Formula & Symmetry & Theory & Result \\
\hline
Ba2Ag2SeTeCl2 & P4mm & HISS+SOC & elastic stiffness constant C$_{13}$ 27.19 GPa; elastic stiffness constant C$_{33}$ 46.67 GPa; elastic stiffness constant C$_{44}$ 19.27 GPa; Poisson's ratio (Voigt–Reuss–Hill average) 0.298; polycrystalline longitudinal sound velocity 3.239 km/s; polycrystalline shear wave velocity 1.738 km/s \\
MgZn5Se4Te2 & P31m & DFT (PBEsol) & elastic stiffness constant C$_{13}$ 33.84 GPa; elastic stiffness constant C$_{33}$ 104.2 GPa; elastic stiffness constant C$_{44}$ 19.28 GPa; Poisson's ratio (Voigt–Reuss–Hill average) 0.318; polycrystalline longitudinal sound velocity 4.116 km/s; polycrystalline shear wave velocity 2.128 km/s \\
Ca4N2HI & R-3m & HSE06 hybrid DFT & elastic stiffness constant C$_{13}$ 20.76 GPa; elastic stiffness constant C$_{33}$ 82.64 GPa; elastic stiffness constant C$_{44}$ 28.24 GPa; Poisson's ratio (Voigt–Reuss–Hill average) 0.219; polycrystalline longitudinal sound velocity 5.523 km/s; polycrystalline shear wave velocity 3.313 km/s \\
InSb2O4Br & P4/mmm & DFT (PBEsol) & elastic stiffness constant C$_{13}$ 38.04 GPa; elastic stiffness constant C$_{33}$ 87.76 GPa; elastic stiffness constant C$_{44}$ 26.91 GPa; median optical transition energy 5.348 eV; Poisson's ratio (Voigt–Reuss–Hill average) 0.281; polycrystalline longitudinal sound velocity 4.556 km/s \\
Br$_4$In$_2$Se & I4/mmm, tetragonal & DFT (PBEsol) & elastic stiffness constant C$_{13}$ 10.77 GPa; elastic stiffness constant C$_{33}$ 22.15 GPa; elastic stiffness constant C$_{44}$ 6.37 GPa; Poisson's ratio (Voigt–Reuss–Hill average) 0.303; polycrystalline longitudinal sound velocity 2.340 km/s; polycrystalline shear wave velocity 1.244 km/s \\
H$_4$OY$_2$ & R$\bar{3}$m, rhombohedral & HSEsol & elastic stiffness constant C$_{13}$ 45.35 GPa; elastic stiffness constant C$_{33}$ 206.9 GPa; elastic stiffness constant C$_{44}$ 59.98 GPa; Poisson's ratio (Voigt–Reuss–Hill average) 0.247; polycrystalline longitudinal sound velocity 6.495 km/s; polycrystalline shear wave velocity 3.765 km/s \\
Bi$_2$Pb$_3$Se$_6$ & R$\bar{3}$m, rhombohedral & rev-vdW-DF2 & elastic stiffness constant C$_{13}$ 28.40 GPa; elastic stiffness constant C$_{33}$ 53.44 GPa; elastic stiffness constant C$_{44}$ 32.81 GPa; Poisson's ratio (Voigt–Reuss–Hill average) 0.249 \\
BaPdAgIn & R3m & DFT (PBEsol) & elastic stiffness constant C$_{13}$ 22.90 GPa; elastic stiffness constant C$_{33}$ 60.20 GPa; elastic stiffness constant C$_{44}$ 13.57 GPa; polarization-averaged intraband plasma energy 4.884 eV; intraband plasma energy for polarisation parallel to the basal plane 5.685 eV; ħω_p,c 2.630 eV \\
GeS$_6$Sn$_2$ & R$\bar{3}$, rhombohedral & rVV10 & elastic stiffness constant C$_{13}$ 16.02 GPa; elastic stiffness constant C$_{33}$ 33.46 GPa; elastic stiffness constant C$_{44}$ 9.68 GPa; Poisson's ratio (Voigt–Reuss–Hill average) 0.263 \\
Bi$_4$Ir$_4$Se$_3$Te & R3, rhombohedral & optB88-vdW & elastic stiffness constant C$_{13}$ 68.14 GPa; elastic stiffness constant C$_{33}$ 173.8 GPa; elastic stiffness constant C$_{44}$ 70.27 GPa; Poisson's ratio (Voigt–Reuss–Hill average) 0.252; polycrystalline longitudinal sound velocity 4.023 km/s; polycrystalline shear wave velocity 2.317 km/s \\
BrCsF$_2$ & R$\bar{3}$m, rhombohedral & DFT (PBEsol) & elastic stiffness constant C$_{13}$ 13.50 GPa; elastic stiffness constant C$_{33}$ 44.49 GPa; elastic stiffness constant C$_{44}$ 10.14 GPa; Poisson's ratio (Voigt–Reuss–Hill average) 0.311; polycrystalline longitudinal sound velocity 2.476 km/s; polycrystalline shear wave velocity 1.298 km/s \\
AuNa$_4$P$_2$Rb & R$\bar{3}$m, rhombohedral & HSE03 & elastic stiffness constant C$_{13}$ 4.34 GPa; elastic stiffness constant C$_{33}$ 33.49 GPa; elastic stiffness constant C$_{44}$ 6.49 GPa; Poisson's ratio (Voigt–Reuss–Hill average) 0.269; polycrystalline longitudinal sound velocity 3.238 km/s; polycrystalline shear wave velocity 1.819 km/s \\
AgO$_2$Sr & P4/mmm, tetragonal & BEEF-vdW & elastic stiffness constant C$_{13}$ 18.86 GPa; elastic stiffness constant C$_{33}$ 125.9 GPa; elastic stiffness constant C$_{44}$ 20.97 GPa; Poisson's ratio (Voigt–Reuss–Hill average) 0.283; polycrystalline longitudinal sound velocity 4.891 km/s; polycrystalline shear wave velocity 2.690 km/s \\
CsAlSi & P-6m2 & GAM & elastic stiffness constant C$_{13}$ 3.44 GPa; elastic stiffness constant C$_{33}$ 48.61 GPa; elastic stiffness constant C$_{44}$ 10.71 GPa; Poisson's ratio (Voigt–Reuss–Hill average) 0.224; polycrystalline longitudinal sound velocity 4.314 km/s; polycrystalline shear wave velocity 2.574 km/s \\
GaInLa$_2$ & P4/mmm, tetragonal & DFT (PBEsol) & elastic stiffness constant C$_{13}$ 50.31 GPa; elastic stiffness constant C$_{33}$ 67.60 GPa; elastic stiffness constant C$_{44}$ 39.54 GPa; Poisson's ratio (Voigt–Reuss–Hill average) 0.314; polycrystalline longitudinal sound velocity 3.542 km/s; polycrystalline shear wave velocity 1.844 km/s \\
AuLaSi$_2$ & R$\bar{3}$m, rhombohedral & DFT (PBEsol) & elastic stiffness constant C$_{13}$ 73.99 GPa; elastic stiffness constant C$_{33}$ 126.1 GPa; elastic stiffness constant C$_{44}$ 60.58 GPa; polarization-averaged intraband plasma energy 2.494 eV; intraband plasma energy for polarisation parallel to the basal plane 2.540 eV; ħω_p,c 2.399 eV \\
Br$_2$CaSr & R$\bar{3}$m, rhombohedral & HSE06 hybrid DFT & elastic stiffness constant C$_{13}$ 4.04 GPa; elastic stiffness constant C$_{33}$ 6.32 GPa; elastic stiffness constant C$_{44}$ 2.55 GPa; Poisson's ratio (Voigt–Reuss–Hill average) 0.268; polycrystalline longitudinal sound velocity 2.118 km/s; polycrystalline shear wave velocity 1.193 km/s \\
AsGaSeSi & P3m1, trigonal & rev-vdW-DF2 & elastic stiffness constant C$_{13}$ 14.24 GPa; elastic stiffness constant C$_{33}$ 25.78 GPa; elastic stiffness constant C$_{44}$ 9.82 GPa; Poisson's ratio (Voigt–Reuss–Hill average) 0.238 \\
MoNiTa$_2$ & P4/mmm, tetragonal & DFT (PBEsol) & elastic stiffness constant C$_{13}$ 153.6 GPa; elastic stiffness constant C$_{33}$ 357.1 GPa; elastic stiffness constant C$_{44}$ 59.91 GPa; Poisson's ratio (Voigt–Reuss–Hill average) 0.356; polycrystalline longitudinal sound velocity 4.838 km/s; polycrystalline shear wave velocity 2.288 km/s \\
In3GaAlP5 & R3m & DFT (PBEsol) & elastic stiffness constant C$_{13}$ 40.85 GPa; elastic stiffness constant C$_{33}$ 143.8 GPa; elastic stiffness constant C$_{44}$ 32.49 GPa; Poisson's ratio (Voigt–Reuss–Hill average) 0.282; Vickers hardness predicted by an empirical model 5.606 GPa; polycrystalline longitudinal sound velocity 5.370 km/s \\
As$_2$Ba$_3$H$_3$SbZn$_3$ & R3, rhombohedral & DFT (PBEsol) & elastic stiffness constant C$_{13}$ 27.40 GPa; elastic stiffness constant C$_{33}$ 65.06 GPa; elastic stiffness constant C$_{44}$ 39.96 GPa; Poisson's ratio (Voigt–Reuss–Hill average) 0.212; polycrystalline longitudinal sound velocity 4.082 km/s; polycrystalline shear wave velocity 2.467 km/s \\
Ag$_3$I$_4$Li & I$\bar{4}$2m, tetragonal & GFN1-xTB (tight binding) & elastic stiffness constant C$_{13}$ 33.99 GPa; elastic stiffness constant C$_{33}$ 45.14 GPa; elastic stiffness constant C$_{44}$ 13.18 GPa; Poisson's ratio (Voigt–Reuss–Hill average) 0.386; polycrystalline longitudinal sound velocity 3.162 km/s; polycrystalline shear wave velocity 1.364 km/s \\
AsIn$_3$O$_4$ & P6$_3$, hexagonal & HSE06 hybrid DFT & elastic stiffness constant C$_{13}$ 7.06 GPa; elastic stiffness constant C$_{33}$ 36.64 GPa; elastic stiffness constant C$_{44}$ 13.67 GPa; Poisson's ratio (Voigt–Reuss–Hill average) 0.168; polycrystalline longitudinal sound velocity 2.298 km/s; polycrystalline shear wave velocity 1.451 km/s \\
AlSiTi$_2$ & P4/mmm, tetragonal & HSE06 hybrid DFT & elastic stiffness constant C$_{13}$ 87.75 GPa; elastic stiffness constant C$_{33}$ 238.0 GPa; elastic stiffness constant C$_{44}$ 129.2 GPa; Poisson's ratio (Voigt–Reuss–Hill average) 0.230; polycrystalline longitudinal sound velocity 7.916 km/s; polycrystalline shear wave velocity 4.686 km/s \\
Zn5S4Se & I-4 & DFT (PBEsol) & elastic stiffness constant C$_{13}$ 62.24 GPa; elastic stiffness constant C$_{33}$ 103.2 GPa; elastic stiffness constant C$_{44}$ 46.47 GPa; Poisson's ratio (Voigt–Reuss–Hill average) 0.308; polycrystalline longitudinal sound velocity 5.186 km/s; polycrystalline shear wave velocity 2.733 km/s \\
Au$_3$In$_2$Ti & P4/mmm, tetragonal & DFT (PBEsol) & elastic stiffness constant C$_{13}$ 106.1 GPa; elastic stiffness constant C$_{33}$ 128.6 GPa; elastic stiffness constant C$_{44}$ 8.42 GPa; max. atomic spin moment m$_s$ 0.682 Bohr magnetons; polarization-averaged intraband plasma energy 5.059 eV; intraband plasma energy for polarisation parallel to the basal plane 5.334 eV \\
Ag$_2$S$_4$SiZn & I$\bar{4}$, tetragonal & DFT (PBEsol) & elastic stiffness constant C$_{13}$ 63.62 GPa; elastic stiffness constant C$_{33}$ 86.28 GPa; elastic stiffness constant C$_{44}$ 24.80 GPa; Poisson's ratio (Voigt–Reuss–Hill average) 0.369; polycrystalline longitudinal sound velocity 4.756 km/s; polycrystalline shear wave velocity 2.163 km/s \\
LaPdAuZn & R3m & DFT (PBEsol) & elastic stiffness constant C$_{13}$ 67.20 GPa; elastic stiffness constant C$_{33}$ 114.5 GPa; elastic stiffness constant C$_{44}$ 29.07 GPa; Poisson's ratio (Voigt–Reuss–Hill average) 0.344; polycrystalline longitudinal sound velocity 3.626 km/s; polycrystalline shear wave velocity 1.766 km/s \\
MgS$_5$Zn$_4$ & I$\bar{4}$m2, tetragonal & DFT (PBEsol) & elastic stiffness constant C$_{13}$ 61.52 GPa; elastic stiffness constant C$_{33}$ 100.3 GPa; elastic stiffness constant C$_{44}$ 39.39 GPa; Poisson's ratio (Voigt–Reuss–Hill average) 0.323; polycrystalline longitudinal sound velocity 5.516 km/s; polycrystalline shear wave velocity 2.820 km/s \\
La$_2$RbSe$_4$Tl & P$\bar{6}$m2, hexagonal & DFT (PBEsol) & elastic stiffness constant C$_{13}$ 24.38 GPa; elastic stiffness constant C$_{33}$ 56.85 GPa; elastic stiffness constant C$_{44}$ 19.64 GPa; Poisson's ratio (Voigt–Reuss–Hill average) 0.282; polycrystalline longitudinal sound velocity 3.290 km/s; polycrystalline shear wave velocity 1.814 km/s \\
AsB$_4$PSb$_2$ & R3m, rhombohedral & DFT (PBEsol) & elastic stiffness constant C$_{13}$ 41.02 GPa; elastic stiffness constant C$_{33}$ 303.3 GPa; elastic stiffness constant C$_{44}$ 94.09 GPa; Poisson's ratio (Voigt–Reuss–Hill average) 0.170; Vickers hardness predicted by an empirical model 15.78 GPa; polycrystalline longitudinal sound velocity 6.993 km/s \\
Br$_5$ClCs$_2$Rh & I4mm, tetragonal & r2SCAN meta-GGA & elastic stiffness constant C$_{13}$ 9.52 GPa; elastic stiffness constant C$_{33}$ 15.14 GPa; elastic stiffness constant C$_{44}$ 7.47 GPa; max. atomic spin moment m$_s$ 0.549 Bohr magnetons; Poisson's ratio (Voigt–Reuss–Hill average) 0.310; polycrystalline longitudinal sound velocity 2.062 km/s \\